Calculated properties

## MnRu2As (space group P4/mmm), neutral As-on-Ru antisite, 32-atom cell
DFT (r2SCAN) results
mean outward relaxation of the nearest neighbours around the defect: 0.055 angstrom
maximum atomic displacement in the host lattice: 0.179 angstrom

## Ge₇Si₄C (space group Cm), neutral Si-on-Ge antisite defect (site 4 of 7), 36-atom cell
DFT (r2SCAN) results
mean outward relaxation of the nearest neighbours around the defect: -0.051 angstrom
maximum atomic displacement in the host lattice: 0.053 angstrom

## Al₆PAs₃Sb₂ (space group P3m1), neutral Sb-site vacancy (site 1 of 2), 48-atom cell
DFT (r2SCAN) results
mean outward relaxation of the nearest neighbours around the defect: -0.144 angstrom
maximum atomic displacement in the host lattice: 0.609 angstrom

## La2Pd4InAl3 (space group C222), neutral Pd vacancy (site 2 of 3), 30-atom cell
DFT (r2SCAN) results
mean outward relaxation of the nearest neighbours around the defect: -0.246 angstrom
maximum atomic displacement in the host lattice: 0.261 angstrom

## Pd₆AuAg (space group P4/mmm), neutral Pd-site vacancy (next to 4 Ag and 8 Pd), 32-atom cell
DFT (r2SCAN) results
mean outward relaxation of the nearest neighbours around the defect: -0.038 angstrom
maximum atomic displacement in the host lattice: 0.085 angstrom

## Mg₅Zn₂In (space group Fmmm), neutral Mg-site vacancy (4-fold site), 32-atom cell
DFT (r2SCAN) results
mean outward relaxation of the nearest neighbours around the defect: -0.092 angstrom
maximum atomic displacement in the host lattice: 0.133 angstrom

## Ba₆RhSb₂ (space group P31m), neutral Sb-site vacancy, 27-atom cell
DFT-PBEsol results
mean outward relaxation of the nearest neighbours around the defect: 0.062 angstrom
maximum atomic displacement in the host lattice: 0.147 angstrom

## In₄Ga₂P₃Sb₃ (space group P1), neutral In-site vacancy (site 4 of 4), 36-atom cell
DFT (r2SCAN) results
mean outward relaxation of the nearest neighbours around the defect: -0.539 angstrom
maximum atomic displacement in the host lattice: 0.681 angstrom

## La₄GeAsS₂ (space group P2/m), neutral As-on-S antisite defect (site 1 of 2), 32-atom cell
DFT (r2SCAN) results
mean outward relaxation of the nearest neighbours around the defect: 0.006 angstrom
maximum atomic displacement in the host lattice: 0.025 angstrom

## Sc₂Pd₃Al (space group P3̄m1), neutral Al-on-Pd antisite defect (next to 1 Al, 6 Pd and 7 Sc), 48-atom cell
DFT (r2SCAN) results
mean outward relaxation of the nearest neighbours around the defect: -0.007 angstrom
maximum atomic displacement in the host lattice: 0.107 angstrom

## MgRh₂In (space group P4/mmm), neutral Mg-site vacancy, 32-atom cell
DFT (r2SCAN) results
mean outward relaxation of the nearest neighbours around the defect: -0.018 angstrom
maximum atomic displacement in the host lattice: 0.041 angstrom

## Zr₃TaC₂N₂ (space group R3̄m), neutral N-site vacancy, 32-atom cell
DFT (r2SCAN) results
mean outward relaxation of the nearest neighbours around the defect: 0.042 angstrom
maximum atomic displacement in the host lattice: 0.046 angstrom

## YGa₆Al (space group P4/mmm), neutral Ga-site vacancy (site 1 of 2), 64-atom cell
DFT (r2SCAN) results
mean outward relaxation of the nearest neighbours around the defect: -0.076 angstrom
maximum atomic displacement in the host lattice: 0.598 angstrom

## LaTa₃O₉ (space group Pnma), neutral O-site vacancy (site 4 of 6), 52-atom cell
DFT (r2SCAN) results
mean outward relaxation of the nearest neighbours around the defect: 0.030 angstrom
maximum atomic displacement in the host lattice: 0.277 angstrom

## TaNb3V2C3 (space group P3m1), neutral Ta vacancy, 36-atom cell
DFT (r2SCAN) results
mean outward relaxation of the nearest neighbours around the defect: 0.058 angstrom
maximum atomic displacement in the host lattice: 0.093 angstrom

## HfTi₂N₄ (space group Cmcm), neutral Ti-site vacancy, 42-atom cell
DFT (r2SCAN) results
mean outward relaxation of the nearest neighbours around the defect: 0.205 angstrom
maximum atomic displacement in the host lattice: 0.606 angstrom